tetragonal SrZnAl3 (No. 107) by isotropic Eliashberg theory in PBEsol -> superconducting temperature by isotropic Eliashberg theory 0.0 K
hexagonal ZrBeB (No. 187) by isotropic Eliashberg theory in PBEsol -> superconducting temperature by isotropic Eliashberg theory 0.5 K
L10 TiGa (P4/mmm) by isotropic Eliashberg theory in PBEsol -> superconducting temperature by isotropic Eliashberg theory 0.1 K
cubic MoH2 (No. 225) by isotropic Eliashberg theory in r2SCAN -> superconducting temperature by isotropic Eliashberg theory 11.7 K
fluorite-type RhH2 by isotropic Eliashberg theory in r2SCAN -> superconducting temperature by isotropic Eliashberg theory 0.2 K